Computed values

Calculations on a (11$\bar{1}$)-oriented surface of Ag2 Ga2 Se1 Te3 (space group C2) (terminated by Te over AgGa, from the bulk band edges) with r2SCAN+rVV10 yield an ionisation energy of 5.27 eV.

With hybrid DFT (HSE06), we obtain for a (10$\bar{1}$0)-oriented surface of Ba1 Ir1 O6 Sb1 (space group P312) (terminated by half a layer of BaO$_{2}$ over Ir, from the bulk band edges) an ionisation energy of 5.48 eV.

Calculations on the (001) surface of Pb9O4Br10 (space group P4/n) (ending in Br (out of 5 Br) over half a plane of Br, 4 Br (out of 5 Br) and 4 Pb, from the bulk band edges) with r2SCAN+rVV10 yield an ionisation energy of 6.93 eV.

Calculations on a (011)-oriented surface of As1 Ru1 Sb1 (space group Pmn2$_{1}$) (terminated by half a layer of Sb over Sb and Ru, from the bulk band edges) with DFT (r2SCAN) yield an ionisation energy of 4.63 eV.

With r2SCAN+rVV10, we obtain for a (021)-oriented surface of cesium lutetium cadmium telluride (CsLuCdTe$_{3}$) (space group Cmcm) (terminated by half a layer of Lu over Te, from the bulk band edges) an ionisation energy of 4.09 eV.

With hybrid DFT (HSE06), we obtain for a (01$\bar{1}$8)-oriented surface of calcite-type NiCO$_{3}$ (terminated by O over NiCO, from the bulk band edges) an ionisation energy of 8.09 eV.

With hybrid DFT (HSE06), we obtain for a (30$\bar{1}$)-oriented surface of ordered Cd$_{0.5}$Zn$_{0.5}$Te (space group Cm) (terminated by CdTe (out of CdZnTe$_{2}$) over CdZnTe$_{2}$, from the bulk band edges) an ionisation energy of 5.63 eV.

Calculations on a (010)-oriented surface of silver manganese chromium selenide (Ag$_{2}$MnCr$_{2}$Se$_{6}$) (space group C2/m) (terminated by CrSe$_{2}$ over Ag, from the bulk band edges) with hybrid DFT (HSE06) yield an ionisation energy of 5.30 eV.